Simulation summary

Formula, System, Theory, Remark, Result
amorphous InGaZnO4 cooled from the melt at 3 K/ps, "O atom (neighbours Zn at 2.02 Å (which has 4 O), In at 2.07 Å (6 O), Zn at 2.10 Å (5 O), In at 2.12 Å (5 O)), non-defective cell, melt-quench realization 6, spectrum broadened by 1 eV, photon energies calibrated using the experimental ZnO peak", r²SCAN with a full core hole, not checked against measurements; a learned potential made the glass, peak cross-section of the O K-edge absorption (1st of 5 peaks) 0.82 Mb; peak cross-section of the O K-edge absorption (2nd of 5 peaks) 0.82 Mb; peak cross-section of the O K-edge absorption (3rd of 5 peaks) 0.57 Mb; peak cross-section of the O K-edge absorption (4th of 5 peaks) 0.80 Mb; peak cross-section of the O K-edge absorption (5th of 5 peaks) 0.49 Mb
amorphous Ga-Zn oxide (Ga:Zn = 1:5), "O atom (neighbours Zn at 1.92 Å (which has 4 O), Ga at 1.96 Å (5 O), Zn at 2.05 Å (4 O), Zn at 2.11 Å (4 O)), defect-free, quenched sample 6, 1 eV broadening, energy scale calibrated to ZnO's measured peak", r²SCAN with half a core hole, not checked against measurements; a learned potential made the glass, peak cross-section of the O K-edge absorption (1st of 3 peaks) 1.14 Mb; peak cross-section of the O K-edge absorption (2nd of 3 peaks) 1.16 Mb; peak cross-section of the O K-edge absorption (3rd of 3 peaks) 0.48 Mb
amorphous gallium zinc oxide with an atomic Ga:Zn ratio of 1:1, "O atom (neighbours Ga at 1.81 Å (which has 4 O), Zn at 1.89 Å (4 O), Ga at 1.90 Å (3 O); 2.96 Å from the defect) at an O vacancy (charge 0; the missing O was bonded to 1 Ga and 2 Zn; nearest metals Ga at 1.5 Å, Zn at 1.8 Å, Zn at 2.1 Å, Ga at 2.8 Å and Ga at 3.3 Å), smeared by 1 eV, energy axis anchored to the peak position measured for ZnO", LAK with a full core hole on r²SCAN geometries, not checked against measurements; a learned potential made the glass, peak cross-section of the O K-edge absorption (1st of 3 peaks) 1.09 Mb; peak cross-section of the O K-edge absorption (2nd of 3 peaks) 0.58 Mb; peak cross-section of the O K-edge absorption (3rd of 3 peaks) 0.46 Mb
amorphous indium gallium oxide with an atomic In:Ga ratio of 1:2, "O atom (neighbours Ga at 1.82 Å (which has 3 O), Ga at 1.89 Å (5 O), In at 2.10 Å (6 O); 2.7 Å from the defect) at an O vacancy (charge 0; the missing O was bonded to 3 Ga; nearest metals Ga at 1.4 Å, Ga at 1.6 Å, Ga at 2.3 Å, In at 3.2 Å and In at 3.7 Å), smeared by 1 eV, energy axis anchored to the peak position measured for ZnO", r²SCAN with a full core hole, not checked against measurements; a learned potential made the glass; includes a lasting rearrangement of the glass, peak cross-section of the O K-edge absorption (1st of 4 peaks) 0.69 Mb; peak cross-section of the O K-edge absorption (2nd of 4 peaks) 0.82 Mb; peak cross-section of the O K-edge absorption (3rd of 4 peaks) 1.07 Mb; peak cross-section of the O K-edge absorption (4th of 4 peaks) 0.49 Mb
amorphous indium gallium zinc oxide with an atomic ratio of In:Ga:Zn = 2:3:1, "O atom (of a hydroxyl; neighbours In at 2.09 Å (which has 6 O), Ga at 2.15 Å (5 O), In at 2.29 Å (6 O); H at 0.978 Å; 0.98 Å from the defect) at interstitial H (charge +1; as a hydroxyl; nearest metals Ga at 2.5 Å, In at 2.6 Å, Ga at 2.7 Å, In at 2.9 Å and Ga at 2.9 Å), smeared by 1 eV, energy axis anchored to the peak position measured for ZnO", LAK with a full core hole on r²SCAN geometries, not checked against measurements; a learned potential made the glass, peak cross-section of the O K-edge absorption (1st of 2 peaks) 1.14 Mb; peak cross-section of the O K-edge absorption (2nd of 2 peaks) 1.09 Mb
amorphous gallium zinc oxide with an atomic Ga:Zn ratio of 2:1, "O atom (neighbours Ga at 1.82 Å (which has 4 O), Ga at 1.84 Å (4 O), Zn at 2.05 Å (4 O)), non-defective cell, melt-quench realization 4, spectrum broadened by 1 eV, photon energies calibrated using the experimental ZnO peak", r²SCAN with half a core hole, not checked against measurements; a learned potential made the glass, peak cross-section of the O K-edge absorption (1st of 2 peaks) 1.18 Mb; peak cross-section of the O K-edge absorption (2nd of 2 peaks) 0.47 Mb
amorphous indium gallium zinc oxide with an atomic ratio of In:Ga:Zn = 1:4:1, "mean spectrum of 8 random O atoms, non-defective cell, melt-quench realization 4, spectrum broadened by 1 eV, photon energies calibrated using the experimental ZnO peak", LAK with a full core hole on r²SCAN geometries, not checked against measurements; a learned potential made the glass, peak cross-section of the O K-edge absorption (1st of 2 peaks) 0.97 Mb; peak cross-section of the O K-edge absorption (2nd of 2 peaks) 0.77 Mb
amorphous indium zinc oxide with an atomic In:Zn ratio of 5:1, "mean spectrum of 8 random O atoms, non-defective cell, melt-quench realization 7, spectrum broadened by 1 eV, photon energies calibrated using the experimental ZnO peak", r²SCAN with a full core hole, not checked against measurements; a learned potential made the glass, peak cross-section of the O K-edge absorption (1st of 2 peaks) 0.95 Mb; peak cross-section of the O K-edge absorption (2nd of 2 peaks) 0.68 Mb
amorphous Ga-Zn oxide (Ga:Zn = 1:2), "O atom (neighbours Ga at 1.87 Å (which has 4 O), Zn at 1.89 Å (4 O), Zn at 2.02 Å (4 O)), defect-free, quenched sample 4, rearranged to a lower form, 1 eV broadening, energy scale calibrated to ZnO's measured peak", r²SCAN with half a core hole, not checked against measurements; a learned potential made the glass, peak cross-section of the O K-edge absorption (1st of 4 peaks) 1.27 Mb; peak cross-section of the O K-edge absorption (2nd of 4 peaks) 1.00 Mb; peak cross-section of the O K-edge absorption (3rd of 4 peaks) 0.71 Mb; peak cross-section of the O K-edge absorption (4th of 4 peaks) 0.57 Mb
amorphous indium gallium zinc oxide with an atomic ratio of In:Ga:Zn = 2:1:3, "O atom (neighbours Zn at 1.94 Å (which has 4 O), Ga at 2.01 Å (5 O), Zn at 2.12 Å (4 O), In at 2.33 Å (6 O); 3.14 Å from the defect) at an O vacancy (charge +2; the missing O was bonded to 2 Ga and 2 Zn; nearest metals Ga at 1.9 Å, Zn at 2.4 Å, Ga at 2.4 Å, Zn at 2.5 Å and Zn at 3.6 Å), smeared by 1 eV, energy axis anchored to the peak position measured for ZnO", r²SCAN with half a core hole, not checked against measurements; a learned potential made the glass; includes a lasting rearrangement of the glass, peak cross-section of the O K-edge absorption (1st of 3 peaks) 1.43 Mb; peak cross-section of the O K-edge absorption (2nd of 3 peaks) 0.75 Mb; peak cross-section of the O K-edge absorption (3rd of 3 peaks) 0.51 Mb